Task: estimate the HSE06 result for TaNb6 in I4/mmm (+2.4% biaxial strain in the (001) plane, other dimensions held).
Answer: strain energy 24.07 meV per atom and mean in-plane stress σ_∥ (positive = tensile) 8.654 GPa

Q: What does rSCAN give for CrAs2 in Pa-3 (remark: doubtful: it includes the strain energy of another functional's geometry)?
A: The energy difference ΔE with respect to the C2/m phase is -28.76 meV per atom.

Task: estimate the PBEsol result for A15 V3Co (-1% biaxial strain in the (110) plane).
Answer: atomic volume 11.9 A^3/atom

Q: What does r²SCAN+SOC give for MgAgZn2Te4 in Ama2?
A: The mean density of states in a window of roughly ±0.4 eV centred on E_F is 0.371 states/eV per atom.

Q: What does MACE-MPA-0 (machine-learned potential) give for Ca2Ni6Cu3Ag in Imm2 (+1.5% uniaxial strain along [001], other dimensions held)?
A: The strain energy is 1.603 meV per atom and the uniaxial stress (tension positive) is 2.258 GPa.

Q: What does MACE-MPA-0 (machine-learned potential) give for TiW2CuCo8 in P3m1?
A: The frequency of the lowest Γ-point optical mode (negative values denote imaginary frequencies) is 48.97 1/cm.

Q: What does PET-OMAD-S (machine-learned potential) give for K2In in P6/mmm?
A: The elastic stiffness c44 is 4.20 GPa, the VRH Poisson's ratio is 0.259, the longitudinal sound speed in the polycrystalline material is 2.546 km/s, the shear sound speed (polycrystalline) is 1.451 km/s and the elastic Debye temperature θ_D is 142.5 K.

Q: What does r2SCAN give for LaMnSbO6 in P312 (at 3 GPa)?
A: The atomic volume is 12.9 A^3/atom.

Q: What does HSE06 give for Fe3Cu in Cmcm?
A: The mean density of states in a window of roughly ±0.4 eV centred on E_F is 0.423 states/eV per atom, the degree of spin polarisation around E_F is -48.99 % and the maximum atom-resolved spin moment is 3.096 μ_B.

Task: estimate the HSE06+D3 result for Al6Te2Se3S in P3m1 (+2% biaxial strain in the (0001) plane, other dimensions held).
Answer: calculated minimum direct band gap 2.164 eV, strain energy 6.966 meV per atom and mean in-plane stress σ_∥ (positive = tensile) 2.066 GPa

Q: What does PET-OMat-S (machine-learned potential) give for Pt3Pd5 in I-4m2?
A: The elastic stiffness c44 is 71.78 GPa, the VRH Poisson's ratio is 0.393, the longitudinal sound speed in the polycrystalline material is 4.087 km/s, the shear sound speed (polycrystalline) is 1.717 km/s and the elastic Debye temperature θ_D is 232.6 K.

Q: What does PBEsol give for Au8InSn2 in C2/m (-1.5% biaxial strain in the (001) plane)?
A: The mean density of states in a window of roughly ±0.4 eV centred on E_F is 0.338 states/eV per atom, the strain energy is 1.322 meV per atom and the mean in-plane stress σ_∥ (positive = tensile) is -0.551 GPa.

Q: What does SevenNet-0 (machine-learned potential) give for CoInAlSe4 in I-4?
A: The atomic volume is 26.0 A^3/atom.

Q: What does HSEsol give for a sheet of ZnCl2 (+1.5% biaxial strain in its plane)?
A: The calculated VBM–CBM gap is 6.10 eV.

Q: What does optB88-vdW give for KNaZn3O4 in Cm?
A: The calculated VBM–CBM gap is 1.29 eV.

Task: estimate the HISS result for C2H2N2S2 in Pbca (at 4.5 GPa) (remark: doubtful: the cells may differ in a second way, such as a distortion that only some of them made, so their differences needn't come from the stated change).
Answer: calculated minimum direct band gap 4.061 eV

Task: estimate the N12 result for Mg5Ir6Al in Immm.
Answer: atomic volume 14.3 A^3/atom

Q: What does PBEsol give for K2CdSiTe4 in I-42m (I-42m order with 33% unlike pairs)?
A: The total energy with respect to the I-42m configuration with 100% unlike-atom pairs is 64.89 meV per atom.

Task: estimate the PBEsol result for Ca5Ga2P4 in Cmce (at 4 GPa).
Answer: mean density of states in a window of roughly ±0.4 eV centred on E_F 0.225 states/eV per atom

Q: What does PET-MAD-S 1.6 (machine-learned potential) give for MgCu2WN4 in I-42m (+3% uniaxial strain along [100])?
A: The strain energy is 3.345 meV per atom and the uniaxial stress (tension positive) is 3.016 GPa.

Task: estimate the r²SCAN+D3(BJ)-ATM result for Ca2Ti2SnO8 in C2/m.
Answer: frequency of the lowest Γ-point optical mode (negative values denote imaginary frequencies) 66.77 1/cm, direction-averaged optical dielectric constant 4.040 and direction-averaged n(0) 2.010

Q: What does MS-PBEl give for Ag2TlNbO4 in I-42m?
A: The electron band mass is 0.66 m_e.

Task: estimate the EAM (force field) result for Fe5Co5PtNi in Imm2 (+1% biaxial strain in the (001) plane, other dimensions held).
Answer: strain energy 2.932 meV per atom and mean in-plane stress σ_∥ (positive = tensile) 4.037 GPa

Q: What does MACE-MPA-0 (machine-learned potential) give for NiSi2P3 in Cc?
A: The formation energy from the elements is -0.29 eV/atom.